MACE-MPA-0 (machine-learned potential) run on orthorhombic LaScO3 (Pnma) finished: structural energy difference relative to the P2/m form = -178.3 meV per atom
PET-OMat-S (machine-learned potential) run on CoNi (R-3m, No. 166) finished: structural energy difference relative to the P2/m form = 6.36 meV per atom
WC run on RuRhAl2 (Fm-3m, No. 225) (remark: doubtful: it includes the strain energy of another functional's geometry) finished: structural energy difference relative to the P2/m form = -4.61 meV per atom
r²SCAN run on TaW (Pm-3m, No. 221) (remark: doubtful: it includes the strain energy of another functional's geometry) finished: structural energy difference relative to the P2/m form = -48.34 meV per atom